First-principles data

formula  symmetry  theory  S–neighbour distance averaged over the 3 closest atoms [angstrom]  Se–neighbour distance averaged over the 3 closest atoms [angstrom]
ordered HfSe1.25S0.75  Pm  r2SCAN+D3(BJ)  2.547  2.664